r²SCAN+rVV10 predicts that a free-standing (010) film of 6 cation layers cut from monoclinic (P21/c) ZrO2 (with 2 × (O added as a peroxide) on each face per 27 Å² cell) (remark: not checked against measurements) has a change from the bulk in the spacing between cation layers 1 and 2 (counted from the surface, mean of both faces) of -9.2 %, a change from the bulk in the spacing between cation layers 2 and 3 (counted from the surface, mean of both faces) of 1.7 % and a change from the bulk in the spacing between cation layers 3 and 4 (counted from the surface, mean of both faces) of -0.6 %. r²SCAN+rVV10 gives a slab model of the tetragonal Hf₀.₅Zr₀.₅O₂ (112) surface (P42/nmc, free-standing, 8 cation layers) (indexed on a 3.6 × 3.6 × 5.2 Å cell, Hf and Zr in alternate planes, bare) (remark: this method missed its lab check; the film left that phase as it relaxed, and what it became depends on the search) a change from the bulk in the spacing between cation layers 1 and 2 (counted from the surface, mean of both faces) of -28.1 %, a change from the bulk in the spacing between cation layers 2 and 3 (counted from the surface, mean of both faces) of 22.9 %, a change from the bulk in the spacing between cation layers 3 and 4 (counted from the surface, mean of both faces) of -17.8 % and a change from the bulk in the spacing between cation layers 4 and 5 (counted from the surface, mean of both faces) of 17.6 %.